Calculated properties

Q: What does DFT-r2SCAN give for an O vacancy (charge +1; the missing O was bonded to 2 In and 1 Ga; nearest metals Ga at 1.8 Å, In at 2.0 Å, In at 2.5 Å, Ga at 3.5 Å and In at 3.5 Å) in amorphous InGaZnO4 quenched at 270 K/ps (remark: not checked against measurements; a learned potential made the glass; this form is never the stable one in HSE06)?
A: The standard deviation of the full EPR spectrum due to In, Ga and H hyperfine splittings is 95.8 mT, the rms width of the whole ESR spectrum from In, Ga and H hyperfine coupling with the dominant nucleus omitted is 40.7 mT and the spin-density participation ratio normalised to a cell of about 170 atoms is 0.035.